Calculated properties

At the DFT (PBE) level, the (11-20) facet of gadolinium indium nitride GdInN2 (space group R-3m, rhombohedral) (film thickness 5.2 Å) shows a mean distance to the nearest neighbour of 2.254 Å, a distance between the film's outermost nuclei of 3.445 Å and a shortest distance between two atoms of 2.220 Å.
According to DFT (r2SCAN), the (100) facet of tungsten molybdenum nitride WMoN (space group I-4m2, tetragonal) (film thickness 8.5 Å) has a mean distance to the nearest neighbour of 2.090 Å, a distance between the film's outermost nuclei of 6.861 Å and a shortest distance between two atoms of 2.017 Å.
According to DFT (PBEsol), the (11-20) facet of yttrium orthoaluminate (space group R-3c, rhombohedral) (film thickness 5.3 Å) has a mean distance to the nearest neighbour of 1.913 Å, a distance between the film's outermost nuclei of 4.458 Å and a shortest distance between two atoms of 1.806 Å.
According to DFT (PBE), the (11-20) facet of tin monophosphide (space group P-3m1, trigonal) (film thickness 6.2 Å) has a mean distance to the nearest neighbour of 2.421 Å, a distance between the film's outermost nuclei of 4.272 Å and a shortest distance between two atoms of 2.209 Å.